Computed values

* bare Ta(110) surface, surface Ta atom (bonded to H and 10 Ta, and to C and Si of the adsorbate; 0.1 Å above the adsorbate-free surface's top heavy atom) beside reacted SiMe2(NMe2)2 (split into C4H12NSi (on Ta), C2H5N (on Ta) and H (on Ta)), 0.81 nm⁻² coverage: r²SCAN+rVV10 (remark: other products may be lower) bond length Ta-H 2.31 Å, shortest bond length Ta-Ta 2.82 Å, longest bond length Ta-Ta 3.33 Å, bond length Ta-C (to the adsorbate) 2.78 Å, bond length Ta-Si (to the adsorbate) 2.80 Å